Calculated properties

Q: What does transition-state theory on optB88-vdW//r2SCAN+rVV10 give for the reaction O-H* + HfCp2Cl2 → O-Hf(C5H5)2Cl* + HCl (HfCp2Cl2 = dichlorobis(cyclopentadienyl)hafnium) on methylated a-SiO2 representing SiOCH, with surface densities of 2.8 nm⁻² for Si-CH3 and 1.4 nm⁻² for OH (1.45 nm² surface unit cell, gas-phase pressure of 10 Pa) (remark: not checked against measurements; one patch of a glass that a learned potential made; the slab may have a lower form)?
A: The Arrhenius desorption energy E_des of the gaseous product, T = 250 °C is 0.42 eV and the log10(k_des/s⁻¹) of the gaseous product at 250 °C is 11.2.